First-principles data

freestanding (111)-oriented monoclinic Hf0.5Zr0.5O2 (P21/c) thin film with a thickness of 6 cation layers, Hf and Zr in alternate planes, bare, doped with 1 Ti for Hf per 49 Å² cell, dopants in the middle layers / LDA on r2SCAN+rVV10 geometries (remark: not checked against measurements) / solution energy (taking up rutile TiO2 and giving off monoclinic HfO2): 0.266 eV per Ti / magnitude of the change on doping in the vacuum-level step: 0.19 eV